When a (310)-oriented surface of Ba4ZnO (space group Cmcm, no. 63) is calculated with PET-MAD, on structures that it relaxed and DFT didn't (remark: on (310), N next to Ba, H to Ba and Zn), the energy of NH3's fragments side by side by a learned potential, which relaxed the structures is -1.70 eV.